First-principles data

According to r2SCAN meta-GGA, orthorhombic YCuAlGa in Cmc2_1, no. 36 has a density of 5.832 g/cm³, a mean distance to the nearest neighbour of 2.658 Å, a lattice constant a of 4.273 Å, a lattice constant b of 10.04 Å, a lattice constant c of 6.618 Å and a mean distance from the Cu site to its 9 nearest neighbours of 2.725 Å.